Crystal & System & Method & Remark & Height of B relative to the top atomic plane of the clean surface [Å] & B off-centering distance [Å] & r(B–nearest Si) [Å] & r(B–nearest Mo) [Å] & Bader charge on B [e] & Largest shift in a host atom's position [Å] \\
\hline
Si-terminated hexagonal MoSi$_2$(10-11) with one Mo atom 4.6 Å below the surface replaced by B & relaxed B position: off-site & rev-vdW-DF2 & metastable, as the impurity lies lower away from the site & -3.30 & 1.31 & 2.02 & 2.23 & -1.24 & 0.52 \\